Calculated properties

Ca₃AlN₃ (Cmce, No. 64), at 300 K
functional: r²SCAN
κ_L: 4.5 W/m-K
κ_L (isotopically pure): 4.5 W/m-K
lattice thermal conductivity of a polycrystal with 100 nm grains: 3.3 W/m-K
lattice thermal diffusivity: 1.9 mm²/s
isochoric volumetric heat capacity: 2.31 MJ/(m³ K)
heat-capacity-weighted anharmonic phonon linewidth as a percentage of frequency: 2.5